Calculations on an O atom (of a hydroxyl; neighbours Zn at 2.04 Å (which has 5 O), In at 2.22 Å (6 O); H at 0.972 Å; 0.97 Å from the defect) at interstitial H (charge +1; as a hydroxyl; nearest metals Zn at 2.5 Å, Ga at 2.6 Å, In at 2.6 Å, Zn at 2.9 Å and In at 3.1 Å) in a-InGaZnO4 obtained at a quenching rate of 270 K ps⁻¹ with DFT-r2SCAN (remark: such values missed their lab check; a learned potential made the glass; the sign means little, as η is near 1) yield a ¹⁷O quadrupolar coupling constant C_Q of -6.02 MHz and an asymmetry parameter η of the electric field gradient tensor of 0.90.